Simulation summary

With r2SCAN+rVV10, we obtain for the reaction SiH2(NEt2)2 → SiH2(NEt2)* + NEt2* (dissociative adsorption) on bare TiN(100) (1.16 nm² cell) (remark: its electronic state is in doubt) a ZPE contribution to the adsorption energy of the precursor state before reaction of 0.06 eV and a ZPE correction to the reaction energy, separated reactants → product of -0.03 eV. With r2SCAN+rVV10, we obtain for the reaction O-H* + BEt3 → O-BEt2* + C2H6 (first ligand exchange) on hydroxylated α-Al2O3(0001), with 15.3 bridging OH per nm² (1.37 nm² cell) a zero-point vibrational energy (ZPVE) correction to the adsorption energy prior to reaction of 0.00 eV. With r2SCAN+rVV10, we obtain for the etch step (*Si)2(*SiH)Si(OH) + H2O2(g) → (*Si)(*SiH)Si(OH)2 + *Si(OH) (H2O2 breaking the Si-Si back bond) on H-terminated Si(100)-(2×1) (one H per dimer atom) (periodic slab with a lateral area of 1.18 nm²) a zero-point contribution to the adsorption energy of the reactant of 0.08 eV and a zero-point energy correction to the reaction energy relative to the separated reactants of 0.07 eV. Calculations on the reaction AlMe2Cl → AlMeCl* + Me* (dissociative adsorption) on bare monoclinic HfO2(-111) (periodic cell with a 1.31 nm² cross section) with r2SCAN+rVV10 yield a zero-point vibrational energy (ZPVE) correction to the adsorption energy prior to reaction of 0.06 eV. With r2SCAN+rVV10, we obtain for the ligand transfer Cl* + Hacac → acac* + HCl, which hands acac to a top Pd atom (originally bonded to 4 Cl) on alpha-PdCl2(110) (lateral cell area of 1.55 nm²) a zero-point energy contribution to the adsorption energy prior to reaction of 0 eV. Calculations on the reaction Pt(MeCp)Me3 → Pt(MeCp)Me2* + Me* (dissociative adsorption) on Ir(111) + 0.25 ML O (fcc hollow, 2×2 supercell) (1.02 nm² slab cell) with r2SCAN+rVV10 yield a ZPE contribution to the adsorption energy of the precursor state before reaction of -0.03 eV and a ZPE correction to the reaction energy, separated reactants → product of -0.01 eV. Calculations on the etch step (*N)2(*NH)Si(OH) + H2O(g) → (*N)2Si(OH)2···*NH2 (H2O adding across the Si-N back bond (to *NH), with a neighbouring group of the surface as the proton's relay) on a-Si3N4 surface model with 4.3 NH2 sites and 4.3 NH sites per nm² (Si bound before reaction to one O (1.64 Å) and three N (1.71, 1.79 and 1.86 Å), 1.16 nm² in-plane cell) with r2SCAN+rVV10 (remark: one patch of a glass that a learned potential made; one site of one small amorphous model; the surface is metastable, as it has a lower form) yield a zero-point contribution to the adsorption energy of the reactant of 0.11 eV. Calculations on the ligand transfer F* + AlCl(CH3)2 → Cl* + AlF(CH3)2, which hands Cl to a top Sc atom (originally bonded to 5 F; already with 1 Cl in place of as many F) on ScF3(100) (5-fold-coordinated site) (lateral cell area of 1.62 nm²) with r2SCAN+rVV10 yield a zero-point energy contribution to the adsorption energy prior to reaction of 0.01 eV.